Simulation summary

With r2SCAN on r2SCAN+rVV10 geometries, we obtain for one Kr atom in amorphous TiSi2O6 network (at one cell's bottleneck, in a ring of 1 Ti, 7 Si and 8 O atoms, centred 1.77 Å from the nearest atom of the undisturbed glass, closest contact Kr to O 2.76 Å) (remark: not checked against measurements; a learned potential made the glass) a permeation energy barrier ΔE_perm (top of the easiest pathway through the glass, with the free gas as zero) of 2.08 eV and an Ea for diffusion (highest transition state on the easiest route through the glass vs. the most stable site) of 2.12 eV.
Calculations on one N2 molecule in amorphous Ga2O3 network with r2SCAN on r2SCAN+rVV10 geometries (remark: not checked against measurements; a learned potential made the glass; for the intact gas, which may also react with the glass; in some cells one of the path's saddles is unconfirmed, so the barrier may be too low, or a lower path may be missing, or the barrier is only a lower bound for its path) yield an activation energy for permeation, from the gas phase to the top of the easiest path through the glass (median of 5 cells) of 4.45 eV and a median diffusion activation energy ED (5 cells, maximum along the most favourable pathway through the glass, measured from the most stable site) of 3.55 eV.
Calculations on one N2 molecule in amorphous MgSiO3 network (bottleneck geometry for a single cell: centre to nearest atom of the empty glass 1.22 Å, shortest guest–glass separation N···Mg 2.15 Å) with PBE0-D3(BJ) on r2SCAN+rVV10 geometries (remark: not checked against measurements; a learned potential made the glass; bonds of the glass change; counted from a lower form of the glass) yield a permeation energy barrier ΔE_perm (top of the easiest pathway through the glass, with the free gas as zero) of 3.13 eV and an Ea for diffusion (highest transition state on the easiest route through the glass vs. the most stable site) of 3.36 eV.
With rev-vdW-DF2 on r2SCAN+rVV10 geometries, we obtain for one HF molecule in amorphous GeO2 (at one cell's bottleneck, in a ring of 11 Ge and 11 O atoms, centred 2.02 Å from the nearest atom of the undisturbed glass, closest contact H to O 1.41 Å) (remark: not checked against measurements; a learned potential made the glass) a permeation energy barrier ΔE_perm (top of the easiest pathway through the glass, with the free gas as zero) of 0.41 eV and an Ea for diffusion (highest transition state on the easiest route through the glass vs. the most stable site) of 0.91 eV.
Calculations on one HF molecule in B-doped silica glass with B/Si = 4/15 (simulated as Si30B8O72) (at one cell's bottleneck, in a ring of 8 Si and 8 O atoms, centred 2.22 Å from the nearest atom of the undisturbed glass, closest contact H to O 1.70 Å) with rev-vdW-DF2 on r2SCAN+rVV10 geometries (remark: not checked against measurements; the glass is a bond-switching model) yield a permeation energy barrier ΔE_perm (top of the easiest pathway through the glass, with the free gas as zero) of 0.14 eV and an Ea for diffusion (highest transition state on the easiest route through the glass vs. the most stable site) of 0.65 eV.